First-principles data

Task: estimate the PBEsol + Landauer transport result for the bcc Ta(110) / C54 TiSi2(001) junction (listed from the bottom up, matched at 10:4 surface cells, strained by up to 0.9%, each crystal's close-packed rows turned from the last one's by 4°, with a the shortest axis and c the longest) (remark: the same calculation in r2SCAN missed its lab check on sharp joins of pure metals; an idealized interface).
Answer: specific resistance 1.56 fΩ m², average electron reflection coefficient, incident from the bottom Ta 79.5 %, mean reflection probability, electrons incident from upper TiSi2 32.8 % and specific Landauer conductance (per unit area) 0.3605 ×10¹⁵ S/m²

Q: What does r2SCAN-D4//ωB97X-D3(BJ) give for the reactant complex of the gas-phase protolysis MoOCl4 + HN(CH3)2 → MoO(N(CH3)2)Cl3 + HCl (singlet) (remark: not checked against measurements)?
A: The relative enthalpy at 298 K (vs. separated reactants) is -88.9 kJ mol⁻¹.

Task: estimate the HSE06 ΔSCF result for an In atom (bonded to 5 O at 2.02 to 2.32 Å; 2.5 Å into the amorphous InGaZnO4 from the interface) in a stack of a-Al2O3 on a-InGaZnO4 (remark: atoms' shifts narrowly missed their lab check; one small model of the interface).
Answer: In 3d core-level shift with respect to the mean binding energy in the a-InGaZnO4 interior -0.53 eV

Q: What does ωB97M-V//ωB97X-D3(BJ) give for the dissociation of SnH(OH)3⁻ into Sn(OH)3 and H⁻ in the gas phase (remark: not checked against measurements)?
A: The energy of dissociation at 0 K is 2.87 eV.

Task: estimate the B2GP-PLYP-D3(BJ)//ωB97X-D3(BJ) result for gaseous RuHF3 (name: trifluorohydridoruthenium) (remark: not checked against measurements; a ground state's spin is unsure).
Answer: vertical ionisation energy (VIE) 10.64 eV, adiabatic ionisation energy 10.41 eV, E(neutral) − E(anion) with both at the neutral equilibrium geometry 1.53 eV and adiabatic electron affinity 3.19 eV

Task: estimate the LAK + Boltzmann transport with a constant mean free path result for δ-ZrH2 in Fm-3m (r2SCAN structure) (remark: the same calculation in r2SCAN missed its lab check; the lattice has imaginary phonons at 295 K in one or more functionals).
Answer: apparent carrier concentration from the magnitude of the mean Hall coefficient at 295 K 3.83 ×10²² cm⁻³ and μ_H/λ at 295 K (mean free path λ in nm) 1.20 cm² V⁻¹ s⁻¹

Q: What does DFT (r2SCAN) give for an O atom (bonded to 3 Ga; 3.15 Å from the defect) at an O vacancy (charge 0; the missing O was bonded to 3 Ga; nearest metals Ga at 1.6 Å, Ga at 1.6 Å, Ga at 3.0 Å, Ga at 3.1 Å and Ga at 3.8 Å) in Ga2O3 in the amorphous phase (remark: not checked against measurements; a learned potential made the glass; with the core hole its sign may differ)?
A: The ΔE_B(O 1s, initial state) with respect to the pristine-film O average is 0.10 eV and the initial-state O 1s core-level binding energy shift relative to the same atom in the defect-free structure is 0.07 eV.

Task: estimate the unimolecular rate theory on ωB97M-V//PBE0-D3(BJ) result for gaseous AlH2F (10 Pa in 100 Pa of N2) (remark: this method missed its lab check on main-group rates).
Answer: log10 of the total rate of unimolecular breakdown in one step, in s⁻¹, at 100 °C -34.0, log10 of the total rate of unimolecular breakdown in one step, in s⁻¹, at 200 °C -24.4, log10 of the total rate of unimolecular breakdown in one step, in s⁻¹, at 300 °C -18.1 and log10 of the total rate of unimolecular breakdown in one step, in s⁻¹, at 400 °C -13.8

Q: What does rev-vdW-DF2 give for the band of the Ge-H stretch of GeH bonded to Ge and two Si (one mode per cell) at the reacting site after the step H2O(g) → OH* + H* (at the two atoms of one dimer (bare Ge and bare Ge)) on otherwise H-terminated Si(001)-2×1 (2.4 nm² cell) (remark: not checked against measurements; the product may have lower forms)?
A: The infrared intensity I_⊥ (per cell, field perpendicular to the surface plane) is 25 km/mol.

Task: estimate the PBEsol ΔSCF on r2SCAN geometries result for an O atom (bonded to 2 Hf at 2.00 to 2.03 Å and 1 Ti at 2.15 Å; 2.9 Å from the defect's centre; 2.1 Å into the monoclinic HfO2(001) from the electrode's outer plane) at interstitial N (0.4 Å outside the electrode's outer plane) in a stack of monoclinic HfO2(001) between Ti3AlC(001) electrodes (remark: atoms' shifts narrowly missed their lab check; one small model of the interface; the stack's own moments are left out; the shift's zero is unsure by a few tenths of an eV).
Answer: O 1s BE shift (zero at the mean line of defect-free monoclinic HfO2(001), 3–5.5 Å from the metal) -0.76 eV, initial-state contribution to the O 1s core-level shift relative to the average line 3 to 5.5 Å from the metal in defect-free monoclinic HfO2(001) -0.42 eV and final-state part of the O 1s CLS vs. the mean line in pristine m-HfO2(001) at 3–5.5 Å from the metal -0.34 eV

Q: What does ωB97M-V//r2SCAN+rVV10 give for the reaction [C4H7O2]* + MoO2Cl2 → Cl* + [C4H7O2]MoO2Cl at a full inhibitor layer of butanoic acid (bound by nPrCOOH + OH* → C4H7O2* + H2O; 3.4 per nm²) on amorphous SiO2 film surface with an areal OH density of 4.1/nm² (1.45 nm² cell) (remark: not checked against measurements; one patch of a glass that a learned potential made; the slab has a lower form)?
A: The transition-state energy relative to the separated reactants is 1.04 eV, the activation barrier from the adsorbed state is 1.89 eV, the adsorbed-product state energy with respect to the isolated reactants is -0.54 eV and the ΔE_r for non-interacting reactants going to non-interacting products is 0.58 eV.

Q: What does HSE06-D3(BJ)//r2SCAN+rVV10 give for the reaction O-H* + ZrCl4 → O-ZrCl3* + HCl (first ligand exchange) on 2×1-reconstructed Ge(100) with OH and H sharing each dimer and no alternation of the OH side along the row (1.28 nm² cell) (remark: not checked against measurements)?
A: The adsorption energy before reaction (negative if bound) is -1.74 eV, the energy change on going from the separated reactants to the separated products is -0.83 eV, the energy of the adsorbed products relative to the separated reactants, before desorption is -0.95 eV and the energy cost of desorbing the gaseous product from the surface is 0.12 eV.

Q: What does B2GP-PLYP-D3(BJ)//ωB97X-D3(BJ) give for electron-impact ion-pair formation from gas-phase HfCl4(PH3) giving HfCl3(PH3)⁺ and Cl⁻ (remark: not checked against measurements)?
A: The 0 K thermochemical threshold energy is 7.68 eV.

Q: What does rev-vdW-DF2 on r2SCAN+rVV10 geometries give for the reaction Si-CH3 + H2 → Si-H + CH4 of one molecule with one Si-CH3 bond in porous low-k organosilicate glass (SiCOH) with two methyl groups per three Si atoms (simulated as Si27C18O45H54) (at one 1.84 Å bond picked for a low transition state, with the attacked Si bonded to 3 O and 1 C, and the leaving C to 3 H and 1 Si at angles of 110°, 111° and 111° to the bond) (remark: barely checked against measurements; the glass is a bond-switching model; other bonds change too; probably about 0.2 eV too low, to judge by coupled cluster on molecules)?
A: The saddle-point energy (isolated molecule + pristine glass taken as zero) is 2.89 eV and the energy barrier relative to the most stable pre-reaction complex at the bond is 2.97 eV.

Task: estimate the ωB97M-V/SMD//B3LYP-D4 with no outer waters result for the aqueous species Sn(C2O4)(OH)2²⁻ (distorted seesaw, singlet, ligand bound by 2 carboxyl O; ligand, in any protonation state: oxalate).
Answer: E(HOMO) -8.277 eV, E_LUMO (possibly a diffuse state) 1.025 eV, Gibbs energy of solvation in a continuum solvent -832.6 kJ mol⁻¹ and μ (center-of-mass origin) 14.96 D

Q: What does rev-vdW-DF2 give for PF2 adsorbed on Co/Si-terminated CoSi(100) (remark: this method missed its lab check)?
A: The E_form (ref. HF(g), PH3(g), H2(g)) is -1.84 eV.

Task: estimate the a collision-limit estimate on r2SCAN-D4//PBE0-D3(BJ) result for the gas-phase reaction InMe2(NC4H8) → InMe2 + NC4H8 (NC4H8: pyrrolidino) (remark: not checked against measurements).
Answer: log10 of the upper limit to the high-pressure-limit rate constant (s⁻¹) at 200 °C -6.0, log10 of the upper limit to the high-pressure-limit rate constant (s⁻¹) at 300 °C -1.5 and log10 of the upper limit to the high-pressure-limit rate constant (s⁻¹) at 400 °C 1.7

Task: estimate the DFT (r2SCAN) result for Ti_Li in LiNbO3-type LiTaO3.
Answer: Ti–O nearest-neighbour bond length for charge -1 2.07 angstrom and off-centre displacement of the Ti atom at charge -1 0.39 angstrom

Q: What does DFT (r2SCAN) give for an In atom (bonded to 6 O; 3.87 Å from the defect) at an O vacancy (charge 0; the missing O was bonded to 1 In, 1 Ga and 1 Zn; nearest metals In at 1.1 Å, Zn at 1.8 Å, Ga at 2.9 Å, Zn at 3.1 Å and Zn at 3.3 Å) in amorphous oxide with a metal composition of In:Ga:Zn = 1:1:4 (remark: not checked against measurements; a learned potential made the glass; with the core hole its sign may differ)?
A: The ΔE_B(In 1s, initial state) with respect to the pristine-film In average is -0.17 eV and the initial-state In 1s core-level binding energy shift relative to the same atom in the defect-free structure is 0.00 eV.

Task: estimate the ωB97M-V//ωB97X-D3(BJ) result for dissociative ionization of gaseous TiCl2(OH) by electron impact to give TiCl2 + OH⁺ + 2 e⁻ (remark: not checked against measurements).
Answer: 0 K thermochemical threshold energy 17.84 eV

Task: estimate the DD-r2SCAN result for Ge on C's site next to a vacancy of C in C in Fd-3m (net spin 1 μB at charge -1 and 0 μB at charge -2).
Answer: (-/2-) charge transition level above the VBM 2.87 eV and (-/2-) charge transition level below the CBM 2.72 eV

Task: estimate the harmonic transition-state theory on optB88-vdW//rev-vdW-DF2 result for CH3CCH3_ad → CH3CCH2_ad + H_ad on Al-terminated γ-TiAl (110) (remark: the same calculation in rev-vdW-DF2 missed its lab check on barriers).
Answer: log10 of the rate constant of the forward reaction in s⁻¹ at 200 °C 3.8, log10 of the rate constant of the forward reaction in s⁻¹ at 300 °C 5.4, log10 of the rate constant of the forward reaction in s⁻¹ at 400 °C 6.6 and log10(k_rev/s⁻¹) at 300 °C, per site at unit coverages 1.0

Q: What does r2SCAN+rVV10//rev-vdW-DF2 give for the reaction TiI* + H* → Ti* + HI* on N/Ti-terminated TiN(100) (remark: the same calculation in rev-vdW-DF2 missed its lab check; no saddle, and the path may rise further; the top lies below the separated reactants or products)?
A: The E_a along the proposed path (from separately adsorbed reactants) is 2.34 eV.

Task: estimate the r2SCAN+rVV10 result for interstitial C inside the layer in free-standing monolayer 2H-WSe2 (remark: the same atoms are lower as another defect; such values missed their lab check).
Answer: (+/0) charge transition level above the VBM -0.18 eV, donor ionization energy (+/0) 1.88 eV and defect level ε(+1/0) with respect to the vacuum level -5.53 eV